formula; case; functional; remark; result
N vacancy close to the GaN(0001)/Al2O3 interface; 0.9 Å into the GaN from interface 2, the N face, (000-1), of GaN against Al2O3, at a site bonded to 1 Al + 3 Ga; HISS; "one site in one model; not converged with the cell's size; the same calculation in HSE06 missed its lab check"; transition level above valence band of GaN (+3/+1) 1.17 eV
a Ga dangling bond (backed by three N) with added O near the interface of SiO2 on the polar faces of GaN; 0.6 Å into the GaN from interface 1, the Ga face, (0001), of GaN against SiO2; DFT-r2SCAN; "one site in one model; a metastable level in HSE06; a lower structure may be missing; the passivant also bonds to other atoms; a nearby site is lower; a lower state of another sort isn't counted; the same calculation in HSE06 missed its lab check"; transition level above valence band of GaN (+1/0) 0.22 eV